Computed values

sphalerite zinc monoselenide, As$_{i}$ / r2SCAN with HSE06 band edges (remark: a lower state may be missing; a further charge may be stable) / lowest stable charge state -1 e